DFT results

| Formula | Case | Theory | Remark | E_TS relative to the separated reactants [eV] | Activation energy from the adsorbed state [eV] |
|---|---|---|---|---|---|
| amorphous SiO2 with 4.1×10¹⁴ OH/cm² | reaction [C4H10O3P]* + Mo(cht)(CO)3 → [C4H10O3P]Mo(cht)(CO)2* + CO (Mo(cht)(CO)3 = tricarbonyl(cycloheptatriene)molybdenum) at a full inhibitor layer of butylphosphonic acid (bound by BuPO3H2 + OH* → PC4H10O3* + H2O; 3.4 per nm²), supercell area of 1.45 nm² | optB88-vdW//r²SCAN+rVV10 | not checked against measurements; a spectator ligand has slipped on or left its metal; an unconfirmed saddle; one patch of a glass that a learned potential made; the slab has a lower form | 0.74 | 1.71 |